DFT results

initially adsorbate-free monoclinic HfO2(-111) after uptake of 3.1 HBr per nm², 1.31 nm² cell by r2SCAN+rVV10 (remark: a rebuilt layer, which a real surface needn't reach; from a provisional projection) → mean Br-Hf ICOHP for added bromine bonded to 1 Hf -3.32 eV, ICOBI bond index of the Br–Hf bonds, averaged over added Br with Hf coordination number 1 0.57